Simulation summary

reduced-density amorphous InGaZnO$_4$ (ρ = 5.24 g cm⁻³), O atom (bonded to 2 Ga and 1 Zn; 2.84 Å from the defect) at interstitial H (charge -1; as H on metal; nearest metals Zn at 1.6 Å, In at 2.0 Å, Ga at 2.9 Å, Ga at 3.1 Å and In at 3.3 Å) | r2SCAN (remark: such values missed their lab check; a learned potential made the glass; usually not the lowest form at this charge) | C_Q(¹⁷O): 4.60 MHz | electric field gradient asymmetry parameter: 0.59